MACE-MPA-0 (machine-learned potential) gives orthorhombic CuAu5In2 intermetallic (space group #25) ((010) biaxial strain, ε = +1%) a cell volume per atom of 18 Å³ per atom.

PET-MAD-S 1.6 (machine-learned potential) predicts that PdGeS (space group Pca21) (+1.5% biaxial strain in the (010) plane) has a cell volume per atom of 18 Å³ per atom.

r²SCAN+rVV10 predicts that C4H6N6S3 (space group C2/c) has a cell volume per atom of 12 Å³ per atom.

SOGGA11 predicts that tetragonal FeAlSn intermetallic (space group #107) ((001) biaxial strain, ε = +2.25%) has a cell volume per atom of 17 Å³ per atom.